Simulation summary

## BaCoAl6 [P4/mmm]
r²SCAN results
stiffness matrix element C11: 135 GPa
stiffness matrix element C12: 35.5 GPa
stiffness matrix element C13: 46.8 GPa
stiffness matrix element C33: 140 GPa
stiffness matrix element C44: 48.1 GPa
stiffness matrix element C66: 48.9 GPa

## intermetallic MgZrPd₂Ga₂ [P3̄m1, trigonal]
r²SCAN results
electronic density of states at the Fermi level N(E_F): 0.53 per eV per atom